At the r²SCAN+U level, Ba2NdUO6 (C2/m) (remark: 4f levels left out) shows an E_hull of 0.0 meV/atom, a crystal density of 7.22 g/cc and a net magnetic moment excluding 4f moments of 0.00 μB per formula unit.

At the r²SCAN level, YNi4In6 intermetallic (I-42m, No. 121) (remark: metallic, and in good metals electrons carry most of the heat) shows a ratio of bulk to shear moduli (K/G) of 1.74, a longitudinal sound velocity vL of 4.65 km s⁻¹, a shear wave velocity of 2.65 km s⁻¹, a mean sound velocity vm of 2.94 km s⁻¹, a Debye temperature θD of 328 K and a κph,min of 0.78 W m⁻¹ K⁻¹.

According to r²SCAN, Ti8PdAg3 intermetallic (P4/mmm, No. 123) has a mean Bader basin volume V_Bader of Ti of 13.7 Å3, a mean Bader basin volume V_Bader of Pd of 20.8 Å3 and a mean Bader basin volume V_Bader of Ag of 21.9 Å3.

According to r²SCAN+rVV10, HgPu(SO4)2 (C2/m) has an electronic density of states at the Fermi level N(EF) of 0.15 per eV per atom.

At the r²SCAN level, Sc2Co5GeB2 (P4/mbm, No. 127) shows a net magnetization of 0.11 μ_B/atom.

According to HSE06, LaAu9Zn3 intermetallic (C2/m, No. 12) has a theoretical band gap of 0.00 eV.

At the r²SCAN level, the neodymium promethium aluminum oxide NdPmAl2O6 (Imm2, No. 44) shows an electron effective mass of 0.58 mₑ.

At the r²SCAN level, the Mössbauer signal from 119Sn nuclei in Y4Rh7Sn6 intermetallic (Im-3m, No. 229) shows an isomer shift (IS) at the Sn site relative to CaSnO3 or SnO2 of 1.66 mm/s, an electric quadrupole splitting at the tin nucleus of -0.39 mm/s, a principal EFG component Vzz at the Sn site of 4.73 ×10²¹ V/m² and an asymmetry parameter of the electric field gradient at Sn of 0.00.